Computed values

1T-HfS2 (P-3m1), interstitial O, with the pure elements as reservoirs by hybrid DFT (HSE06) (remark: a lower state may be missing; not checked against measurements) → formation energy with Fermi level in mid gap -0.73 eV, most stable charge with Fermi level in mid gap 0.00 e, formation energy with Fermi level at valence band top (charge 0) -0.73 eV, formation energy with Fermi level at valence band top (charge -2) 2.08 eV
C (Fd-3m), Al on C's site, with the pure elements as reservoirs by rev-vdW-DF2 with HSE06 band edges (remark: not converged with the cell's size; not checked against measurements) → formation energy with Fermi level in mid gap 6.43 eV, most stable charge with Fermi level in mid gap -1 e
Zn2SnO4 (P4122), interstitial Al, with the pure elements as reservoirs by r2SCAN with HSE06 band edges (remark: a lower state may be missing; the guest may have taken a host atom's site; not checked against measurements) → formation energy with Fermi level in mid gap -4.99 eV, most stable charge with Fermi level in mid gap 3 e
rutile TiO2 (P42/mnm), interstitial K, with the pure elements as reservoirs by hybrid DFT (HSE06) (remark: a lower state may be missing; not checked against measurements) → formation energy with Fermi level in mid gap 2.10 eV, most stable charge with Fermi level in mid gap 1 e, formation energy with Fermi level at valence band top (charge +1) 0.40 eV, formation energy with Fermi level at valence band top (charge 0) 3.54 eV
Al7BN8 (Cm), Ge atom occupying an Al lattice site (GeAl), an ordered alloy, on the 4b site with 4 N neighbours at a mean 1.88 Å, with the pure elements as reservoirs by hybrid DFT (HSE06) (remark: a lower state may be missing; not checked against measurements) → formation energy with Fermi level in mid gap 2.67 eV, most stable charge with Fermi level in mid gap 1 e, formation energy with Fermi level at valence band top (charge +1) 0.15 eV, formation energy with Fermi level at valence band top (charge -1) 8.18 eV
alpha-SnO (P4/nmm), Au on Sn's site, with the pure elements as reservoirs by hybrid DFT (HSE06) (remark: an unsure finite-size correction; not checked against measurements) → formation energy with Fermi level in mid gap 2.14 eV, most stable charge with Fermi level in mid gap -1 e, formation energy with Fermi level at valence band top (charge -1) 2.31 eV
rhombohedral YOF, interstitial Mo (Mo_i), with the pure elements as reservoirs by rev-vdW-DF2 with HSE06 band edges (remark: a lower state may be missing; not checked against measurements) → formation energy with Fermi level in mid gap 4.35 eV, most stable charge with Fermi level in mid gap 2 e
cubic SrTiO3 (Pm-3m), La on Sr's site, with the pure elements as reservoirs by rev-vdW-DF2 with HSE06 band edges (remark: not checked against measurements) → formation energy with Fermi level in mid gap -2.28 eV, most stable charge with Fermi level in mid gap 1 e
diamond cubic Si (Fd-3m), interstitial As (As_i), with the pure elements as reservoirs by hybrid DFT (HSE06) (remark: a lower state may be missing; not checked against measurements) → formation energy with Fermi level in mid gap 4.00 eV, most stable charge with Fermi level in mid gap 0.00 e, formation energy with Fermi level at valence band top (charge +1) 3.45 eV, formation energy with Fermi level at valence band top (charge 0) 4.00 eV, formation energy with Fermi level at valence band top (charge -1) 4.91 eV
wurtzite CdS (P6_3mc), B atom occupying a S lattice site (BS), with the pure elements as reservoirs by r2SCAN+rVV10 with HSE06 band edges (remark: not checked against measurements) → formation energy with Fermi level in mid gap 5.11 eV, most stable charge with Fermi level in mid gap 1 e
beta-Si3N4, interstitial H (H_i), with the pure elements as reservoirs by hybrid DFT (HSE06) (remark: a lower state may be missing; not checked against measurements) → formation energy with Fermi level in mid gap 1.48 eV, most stable charge with Fermi level in mid gap 1 e, formation energy with Fermi level at valence band top (charge +1) -1.41 eV, formation energy with Fermi level at valence band top (charge -1) 5.23 eV
wurtzite AlN (P63mc), Si on Al's site, with the pure elements as reservoirs by rev-vdW-DF2 with HSE06 band edges (remark: not checked against measurements) → formation energy with Fermi level in mid gap 0.68 eV, most stable charge with Fermi level in mid gap 1 e
3C-SiC (F-43m), Ge on C's site, with the pure elements as reservoirs by hybrid DFT (HSE06) (remark: not checked against measurements) → formation energy with Fermi level in mid gap 4.55 eV, most stable charge with Fermi level in mid gap 0.00 e, formation energy with Fermi level at valence band top (charge +2) 4.11 eV, formation energy with Fermi level at valence band top (charge +1) 4.12 eV, formation energy with Fermi level at valence band top (charge 0) 4.55 eV
Ge-I, Pt substitutional (PtGe), with the pure elements as reservoirs by r2SCAN with HSE06 band edges (remark: an unsure finite-size correction; not checked against measurements) → formation energy with Fermi level in mid gap 0.35 eV, most stable charge with Fermi level in mid gap 0.00 e
wurtzite CdSe (P63mc), Si on Se's site, in the growth that favours it most, with chemical potentials relative to the elements of 0 eV for Si and -1.45 eV for Se by r2SCAN+rVV10 with HSE06 band edges (remark: not checked against measurements) → formation energy with Fermi level in mid gap 2.77 eV
hexagonal La2O3, Ta atom occupying a La lattice site (TaLa), with the pure elements as reservoirs by hybrid DFT (HSE06) (remark: a hybrid suits this metal reservoir poorly; not checked against measurements) → formation energy with Fermi level in mid gap 0.90 eV, most stable charge with Fermi level in mid gap 2 e, formation energy with Fermi level at valence band top (charge +2) -4.38 eV, formation energy with Fermi level at valence band top (charge 0) 4.25 eV, formation energy with Fermi level at valence band top (charge -2) 13.67 eV, formation energy with Fermi level at valence band top (charge -3) 18.44 eV
tetragonal PbTiO3 (P4mm), Mg atom occupying a Ti lattice site (MgTi), with the pure elements as reservoirs by rev-vdW-DF2 with HSE06 band edges (remark: not checked against measurements) → formation energy with Fermi level in mid gap 2.55 eV, most stable charge with Fermi level in mid gap -2 e
Cu2O (Pn-3m), Au on Cu's site, with the pure elements as reservoirs by r2SCAN with HSE06 band edges (remark: not checked against measurements) → formation energy with Fermi level in mid gap 0.77 eV, most stable charge with Fermi level in mid gap 0.00 e
alpha-GeTe (R3m), Sb on Te's site, with the pure elements as reservoirs by r2SCAN+rVV10 with HSE06 band edges (remark: not checked against measurements) → formation energy with Fermi level in mid gap 0.32 eV, most stable charge with Fermi level in mid gap -1 e
rock-salt MgO, interstitial H (H_i), with the pure elements as reservoirs by hybrid DFT (HSE06) (remark: not checked against measurements) → formation energy with Fermi level in mid gap 1.84 eV, most stable charge with Fermi level in mid gap 1 e, formation energy with Fermi level at valence band top (charge +1) -1.43 eV, formation energy with Fermi level at valence band top (charge -1) 8.25 eV
zinc-blende InP, interstitial Zn (Zn_i), with the pure elements as reservoirs by r2SCAN+rVV10 with HSE06 band edges (remark: a lower state may be missing; not checked against measurements) → formation energy with Fermi level in mid gap 1.30 eV, most stable charge with Fermi level in mid gap 2 e
orthorhombic Ta3N5, Cr atom occupying a Ta lattice site (CrTa), on the 8f site with 6 N neighbours at a mean 2.09 Å, with the pure elements as reservoirs by hybrid DFT (HSE06) (remark: a hybrid suits this metal reservoir poorly; not checked against measurements) → formation energy with Fermi level in mid gap 3.79 eV, most stable charge with Fermi level in mid gap -2 e, formation energy with Fermi level at valence band top (charge +1) 4.01 eV, formation energy with Fermi level at valence band top (charge 0) 4.38 eV, formation energy with Fermi level at valence band top (charge -1) 5.07 eV, formation energy with Fermi level at valence band top (charge -2) 6.07 eV
β-Ga2O3 (C2/m), Zn on Ga's site, on the 4i site with 4 O neighbours at a mean 1.85 Å, with the pure elements as reservoirs by rev-vdW-DF2 with HSE06 band edges (remark: not checked against measurements) → formation energy with Fermi level in mid gap 2.41 eV, most stable charge with Fermi level in mid gap -1 e
2H-WSe2 (P6_3/mmc), interstitial Al (Al_i), with the pure elements as reservoirs by rev-vdW-DF2 with HSE06 band edges (remark: a lower state may be missing; not checked against measurements) → formation energy with Fermi level in mid gap 2.07 eV, most stable charge with Fermi level in mid gap 1 e
cubic BAs (F-43m), Si atom occupying a B lattice site (SiB), with the pure elements as reservoirs by r2SCAN with HSE06 band edges (remark: not checked against measurements) → formation energy with Fermi level in mid gap 1.69 eV, most stable charge with Fermi level in mid gap 1 e
Pb2ZrTiO6 (R3m), Sb atom occupying a Ti lattice site (SbTi), with the pure elements as reservoirs by rev-vdW-DF2 with HSE06 band edges (remark: not checked against measurements) → formation energy with Fermi level in mid gap 5.30 eV, most stable charge with Fermi level in mid gap 1 e
cubic In2O3, B atom occupying an O lattice site (BO), with the pure elements as reservoirs by r2SCAN with HSE06 band edges (remark: an unsure finite-size correction; not checked against measurements) → formation energy with Fermi level in mid gap -1.13 eV, most stable charge with Fermi level in mid gap 5 e
cubic Sc2O3 (Ia-3), C atom occupying a Sc lattice site (CSc), on the 24d site with 6 O neighbours at a mean 2.12 Å, with the pure elements as reservoirs by rev-vdW-DF2 with HSE06 band edges (remark: not checked against measurements) → formation energy with Fermi level in mid gap 8.69 eV, most stable charge with Fermi level in mid gap 1 e
cubic BN, interstitial W (W_i), with the pure elements as reservoirs by r2SCAN with HSE06 band edges (remark: a lower state may be missing; not converged with the cell's size; not checked against measurements) → formation energy with Fermi level in mid gap 19.52 eV, most stable charge with Fermi level in mid gap 0.00 e
wurtzite BeO, interstitial Na (Na_i), with the pure elements as reservoirs by hybrid DFT (HSE06) (remark: a lower state may be missing; not checked against measurements) → formation energy with Fermi level in mid gap 6.23 eV, most stable charge with Fermi level in mid gap 1 e, formation energy with Fermi level at valence band top (charge +1) 1.45 eV
B-Nb2O5, Sc atom occupying a Nb lattice site (ScNb), with the pure elements as reservoirs by r2SCAN with HSE06 band edges (remark: not checked against measurements) → formation energy with Fermi level in mid gap 0.93 eV, most stable charge with Fermi level in mid gap -2 e
CaF2 (Fm-3m), Si on Ca's site, with the pure elements as reservoirs by r2SCAN with HSE06 band edges (remark: not checked against measurements) → formation energy with Fermi level in mid gap 4.64 eV, most stable charge with Fermi level in mid gap 2 e